formula  space group  system  theory  100 × F$_{cubic}$/F$_{harmonic}$ at classical thermal displacements  percent 4-phonon contribution to τ⁻¹ of heat-carrying phonons  percentage of κ$_{lat}$ carried by phonon coherences
IrIn3  Pnma  at 300 K  r2SCAN meta-GGA  20  7  10